Simulation summary

## triclinic MgIr₂Si₄O₁₂ (P-1, triclinic)
r2SCAN+rVV10 results
rigidity modulus: 30 GPa
Young's modulus of elasticity: 81 GPa

## monoclinic Rh₂Si₃Bi (P2₁/m, monoclinic)
r²SCAN results
theoretical density: 7.94 g cm⁻³
E_hull (compound itself excluded from the hull): 198 meV atom⁻¹
atomisation energy per atom: 4.90 eV atom⁻¹
DOS(E_F): 0.22 per eV per atom

## trigonal BiIn₃Te₆ (P-31m, trigonal)
r2SCAN+rVV10 results
heat of formation: -0.35 eV atom⁻¹

## orthorhombic KFeO₂ (Pbca, orthorhombic)
r2SCAN+U results
total magnetic moment per atom: 0.00 μ_B/atom